First-principles data

reaction Al(N(CH3)2)3* → Al(N(CH3)2)2* + N(CH3)2* on Al-terminated θ-CuAl2(001) precovered with 6.6 I per nm², 1.83 nm² cell by RPBE//rev-vdW-DF2 (remark: the surface itself rearranges; only an estimate, as no saddle converged; further bonds break past the saddle; the reactant is unbound in this method, so this means little) → barrier height from the adsorbed reactant to the transition state 4.35 eV
hydroxylated α-Al2O3(0001), with 5.1 terminal OH and 5.1 bridging OH per nm², recoil ejection of Al(OH) from the surface, kick along the outward normal to the group Al(OH) as a whole, which has 3 Al-O bonds to the surface and whose Al lies 2.31 Å below the highest atom, 1.37 nm² cell at 0 K by HSE06 on r2SCAN geometries (remark: not checked against measurements) → neutral Al(OH) removal energy at frozen geometry 10.84 eV
clean TiC(100) surface, ordered monolayer of the thiol C4H10S (R-SH → RS* + ½ H2, R = butyl) by BEEF-vdW on rev-vdW-DF2 geometries (remark: not checked against measurements; a small difference, which magnifies errors) → reaction energy ΔE<sub>r</sub> per molecule inserted into the monolayer (from 3.57 to 4.29 molecules/nm², negative if downhill) 0.0 eV, reaction energy ΔE<sub>r</sub> per molecule inserted into the monolayer (from 4.29 to 5.36 molecules/nm², negative if downhill) -0.3 eV
amorphous-phase Ga<sub>2</sub>O<sub>3</sub>, O atom (bonded to 3 Ga; 3.72 Å from the defect) at interstitial H (charge +1; as a hydroxyl; nearest metals Ga at 2.4 Å, Ga at 2.7 Å, Ga at 3.1 Å, Ga at 3.3 Å and Ga at 3.3 Å) by LAK on r2SCAN geometries (remark: such values missed their lab check; a learned potential made the glass) → nuclear quadrupole coupling constant C_Q of ¹⁷O 5.13 MHz
transformation of H<sub>2</sub>O<sub>2</sub> plus SiF<sub>2</sub>(OH)(GeH<sub>3</sub>) into H<sub>2</sub>O plus SiF<sub>2</sub>(OH)(OGeH<sub>3</sub>) under aqueous conditions, undissociated molecules at 1 mol/L in pure water, no explicit solvent by ωB97M-V/C-PCM//B3LYP-D4 (remark: checked against only a few measurements) → Gibbs free energy change for the reaction at 25 °C -470.3 kJ mol⁻¹
wurtzite-type Zn<sub>0.67</sub>Mg<sub>0.33</sub>O(0001) capacitor with Al-terminated RhAl(001) electrodes at zero bias, 8 cation planes thick, ordered alloy with zigzag chains of the rarer cation, CsCl-type RhAl strained to fit the film, single domain by PBEsol on r2SCAN+rVV10 geometries (remark: the same calculation in HSE06 missed its lab check; the electrode is strained by up to 5.8%; an interface reacted; a band edge is near the Fermi level in r2SCAN+rVV10, so carriers may spill into the film) → electron barrier height for polarization directed away from the interface -0.90 eV, electron barrier height for polarization directed toward the interface -0.38 eV, φ<sub>Bp</sub> at the interface where P points from the electrode into the film 2.51 eV, Φ<sub>p</sub> (P pointing toward the interface) 1.99 eV
orthorhombic titanium monosilicide (Pnma), vacancy-assisted niobium migration, on Ti's site, paired with a vacancy of Ti, axes b < c < a by PBEsol on r2SCAN geometries (remark: not checked against measurements; activation energies built on it missed their lab check) → migration energy along [010] 3.88 eV, upper bound on the 3D migration barrier 4.38 eV, highest saddle-point energy for solute jumps, relative to the most stable solute–vacancy pair 3.88 eV
Mo(110)(2×1)-O at half-monolayer coverage, threefold-hollow sites, one impact of a neutral 25 eV Kr atom, incident along the normal, aimed at a point 0.1 Å from the highest Mo atom, on a line that passes 1.77 Å from O 1.1 Å above the top and 1.78 Å from O 1.1 Å above the top, slab at 0 K, depths below the host's highest atom, negative above it by r2SCAN molecular dynamics (remark: one trajectory, not a mean) → ΔPE at 63.2 fs 10.83 eV, ΔPE at 87.2 fs 11.46 eV, ΔPE at 111.2 fs 14.28 eV, ΔPE at 135.2 fs 16.44 eV, ΔPE at 183.2 fs 13.93 eV, ΔPE at 207.2 fs 9.99 eV
rutile titanium(IV) oxide, F<sub>O</sub>–Al<sub>Ti</sub> center, charge 0, atom: Ti with 5 O at 1.83 to 1.95 Å and 1 F at 2.18 Å, 2.2 Å from the defect by r2SCAN ΔSCF (remark: such values missed their lab check, which had only other elements) → Ti 2p core-level shift (CLS) referenced to the ideal bulk crystal -0.07 eV, initial-state Ti 2p binding-energy shift with respect to the pristine crystal -0.15 eV, screening contribution to the Ti 2p binding-energy shift with respect to the pristine crystal 0.08 eV
diamond cubic Si (Fd-3m), Se on Si's site next to a vacancy of Si, in its lowest form at each charge by DD-r2SCAN → relaxation volume for q = +1, E<sub>F</sub> at the VBM -10.3 Å³, charge-state +1 relaxation volume, Fermi level pinned to the conduction band edge -13.0 Å³, min. slope of formation energy vs. (001) biaxial tensile strain across orientational variants of the defect, q = +1, E<sub>F</sub> = VBM 29 meV/%, max. slope of formation energy vs. (001) biaxial tensile strain across orientational variants of the defect, q = +1, E<sub>F</sub> = VBM 183 meV/%, strain sensitivity of the defect formation energy under [110] uniaxial tensile stress, signed minimum over orientations (q = +1, Fermi level at VBM) -22 meV/%, max ∂E<sub>form</sub>/∂ε for [110] uniaxial stress, tension positive, maximum taken over orientations, charge state q = +1, ε<sub>F</sub> = VBM 193 meV/%
(110)-oriented aluminum with 2.2 × 10¹⁴ oxygen atoms/cm² added to its bare surface, recoil ejection of O from the surface, kick along the outward normal to the O atom, which has 3 O-Al bonds to the surface and is outermost, 0.90 nm² cell at 0 K, one trajectory after a recoil of 9.691 eV by r2SCAN molecular dynamics → kinetic energy of the oxygen atom's motion normal to the surface at 56.26 fs into the trajectory 1.26 eV, kinetic energy of the oxygen atom's motion normal to the surface at 69.23 fs into the trajectory 1.10 eV
clean Pt(111), reaction F* + H* → HF (ligand's removal by adsorbed hydrogen; following HF → F* + H*), 1.07 nm² cell by rev-vdW-DF2//r2SCAN+rVV10 (remark: not checked against measurements; its electronic state is in doubt) → ΔE<sub>rxn</sub> (separated products) -0.38 eV, energy change of reaction up to the adsorbed products -0.53 eV, desorption energy of the gas-phase product 0.15 eV
NiCp(NO) adsorbed on Ni/Si-terminated NiSi(111) precovered with 1.9 (Cp) per nm², 1.54 nm² cell by RPBE//rev-vdW-DF2 (remark: the same calculation in rev-vdW-DF2 missed its lab check on clean surfaces; the clean surface's cell may differ in width) → change in adsorption energy relative to the clean surface (positive = weaker binding) 0.31 eV
As vacancy close to the In<sub>0.5</sub>Ga<sub>0.5</sub>As(110)/Al<sub>2</sub>O<sub>3</sub> interface, 0.6 Å into the In0.5Ga0.5As from interface 1, the upper (110) face of In0.5Ga0.5As against Al2O3, at a site bonded to 1 Al + 2 Ga + 1 In by HSE06 (remark: one site in one model; a metastable level; includes a wider rearrangement of the stack; not converged with the cell's size; this method missed its lab check; includes rebonding) → vertical charge transition level above the In<sub>0.5</sub>Ga<sub>0.5</sub>As VBM (charge 0 → -1) 0.81 eV, E<sub>relax</sub> after vertical transition (0 → -1) 0.63 eV, mass-weighted structural difference between the equilibrium geometries in charge states 0 and -1 31.5 amu^½ Å
the aqueous cleavage of the Si-F bond of Si(OH)3-F by OH⁻, 4 further explicit waters, etchant at 1 mol/L, associative path by LC-ωPBE-D3(BJ)/SMD//B3LYP-D4 (remark: this method missed its lab check) → largest free energy barrier at 25 °C measured from the reactants or any preceding minimum 44.2 kJ mol⁻¹, log10 of the reaction rate per bond in 1/s from the Eyring equation at 25 °C with 1 M etchant 5.1
H interstitial in amorphous Sn-Zn-O (Sn:Zn = 1:2), Fermi level at the conduction band minimum, against ½H2 by DD-PBE0 (remark: a learned potential made the glass; not checked against measurements) → formation energy standard deviation among defect sites, charge +1 0.22 eV